Simulation summary

a-InGaZnO4, Ga atom (bonded to 4 O at 1.78 to 1.90 Å), defect-free, quenched sample 3 by r²SCAN (remark: such values missed their lab check; a learned potential made the glass) → quadrupole coupling C_Q of ⁷¹Ga 16.9 MHz, field-gradient asymmetry η 0.20